Calculated properties

Crystal & Space group & Case & Functional & Result \\
\hline
sinoite (Si$_{2}$ON$_{2}$) & - & antisite oxygen on the nitrogen sublattice (ON) & the study of a defect (r2SCAN, against HSE06's band edges) & formation energy of the defect with the Fermi level at mid-gap, under growth conditions that favour it 1.34 eV \\
orthorhombic In$_{2}$SnO$_{5}$ & Pnma & interstitial silver atom (Ag$_{\mathrm{i}}$) & the study of a defect (r2SCAN, against HSE06's band edges) & formation energy of the defect with the Fermi level at mid-gap, under growth conditions that favour it 1.79 eV; formation energy of the interstitial with the Fermi level at midgap, referenced to the pure element 1.79 eV \\
triclinic ordered In$_{0.5}$Ga$_{1.5}$O$_{3}$ & P$\bar{1}$ & interstitial arsenic atom (As$_{\mathrm{i}}$) & the study of a defect (r2SCAN, against HSE06's band edges) & formation energy of the defect with the Fermi level at mid-gap, under growth conditions that favour it 1.77 eV; formation energy of the interstitial with the Fermi level at midgap, referenced to the pure element 1.77 eV \\
GaAlAsP & R3m & interstitial F & the study of a defect (r2SCAN, against HSE06's band edges) & formation energy of the defect with the Fermi level at mid-gap, under growth conditions that favour it 1.79 eV; formation energy of the interstitial with the Fermi level at midgap, referenced to the pure element -2.92 eV \\
monoclinic Ga$_{2}$O$_{3}$ & - & chromium-on-gallium substitution (CrGa) & the study of a defect (r2SCAN, against HSE06's band edges) & formation energy of the defect with the Fermi level at mid-gap, under growth conditions that favour it -0.03 eV \\
orthorhombic PbHfS$_{3}$ & Pnma & gallium-on-hafnium substitution (GaHf) & the study of a defect (r2SCAN, against HSE06's band edges) & formation energy of the defect with the Fermi level at mid-gap, under growth conditions that favour it 0.82 eV \\
orthorhombic ordered Hg$_{0.75}$Cd$_{0.25}$Se & Pmn2$_{1}$ & mercury self-interstitial (Hg$_{\mathrm{i}}$) & the study of a defect (r2SCAN, against HSE06's band edges) & formation energy of the defect with the Fermi level at mid-gap, under growth conditions that favour it -0.29 eV; formation energy of the interstitial with the Fermi level at midgap, referenced to the pure element -0.29 eV \\
rhombohedral CdIn$_{4}$As$_{4}$Se & R3m & interstitial iron atom (Fe$_{\mathrm{i}}$) & the study of a defect (r2SCAN+rVV10, against HSE06's band edges) & formation energy of the defect with the Fermi level at mid-gap, under growth conditions that favour it 1.60 eV; formation energy of the interstitial with the Fermi level at midgap, referenced to the pure element 1.60 eV \\
triclinic CuGe$_{12}$Si$_{16}$P$_{3}$ & P1 & interstitial iron atom (Fe$_{\mathrm{i}}$) & the study of a defect (r2SCAN, against HSE06's band edges) & formation energy of the defect with the Fermi level at mid-gap, under growth conditions that favour it 2.25 eV; formation energy of the interstitial with the Fermi level at midgap, referenced to the pure element 1.40 eV \\